## Sc4As3Te (Cmmm), Zr substituting for Sc (next to 5 As and 1 Te), 1 in 16
DFT (PBEsol) results
substitution energy: 0.6 eV

## MgPt2Ga (I4/mmm), Li-for-Mg substitution, 1-in-8 replacement
DFT (PBEsol) results
substitution energy: -0.1 eV

## TiAu9 (C2/m), In-for-Au substitution (site 2 of 5), 1-in-27 replacement
hybrid DFT (HSE06) results
remark: doubtful: it includes the strain energy of another functional's geometry
substitution energy: -0.6 eV

## In3Ga2P2Sb3 (C2), Si-for-Ga substitution, 1-in-6 replacement
hybrid DFT (HSE06) results
remark: doubtful: it includes the strain energy of another functional's geometry
substitution energy: 1.8 eV

## Bi2Te3-type In2Te3 (R-3m), Re substituting for In, 1 in 14
DFT (PBEsol) results
remark: doubtful: it includes the strain energy of another functional's geometry
substitution energy: 1.9 eV

## zeta′-Au5Sn, Na-for-Sn substitution, 1-in-4 replacement
PET-OMat-S (machine-learned potential) results
substitution energy: -0.5 eV

## Ba3V2O8 (R-3m), Cr-for-vanadium substitution, 1-in-4 replacement
hybrid DFT (HSE06) results
remark: doubtful: it includes the strain energy of another functional's geometry
substitution energy: 3.9 eV

## Sc4Os7Ge6 (Im-3m), Ta-for-Sc substitution, 1-in-8 replacement
DFT (r2SCAN) results
substitution energy: 0.9 eV